Simulation summary

Calculations on C₁₈H₁₂N₄O₄ [P1̄, triclinic] with r²SCAN+rVV10 yield an electron effective mass m* of 8.20 mₑ.